Simulation summary

r2SCAN gives Rh4SnAs3 (Pm) a computed energy gap including spin-orbit interaction of 0.00 eV.
r2SCAN gives Mg₃Rh₂IrIn₃ (P6̄2m, no. 189) a computed energy gap including spin-orbit interaction of 0.00 eV.
r2SCAN gives SrLaSn₂ (Pmc2₁, no. 26) a computed energy gap including spin-orbit interaction of 0.00 eV.
r2SCAN predicts that TiNb₅Ir₂ (P4̄m2, no. 115) has a computed energy gap including spin-orbit interaction of 0.00 eV.